[GFN1-xTB (tight binding)] N1 Ti1, uniaxially strained by +1% along [110] (remark: without LO-TO splitting): top optical phonon = 296 cm-1
[PBE+D3(BJ)] S1 Se1 Sn1 (P2/m), uniaxially strained by +3% along [001] (remark: without LO-TO splitting): top optical phonon = 295 cm-1
[MACE-MPA-0 (machine-learned potential)] ScY2Al3N6 (P3m1) (remark: without LO-TO splitting): top optical phonon = 752 cm-1
[PET-OMat-S (machine-learned potential)] Be1 Cd2 Se4 Zn1 (Pmm2) (remark: without LO-TO splitting): top optical phonon = 446 cm-1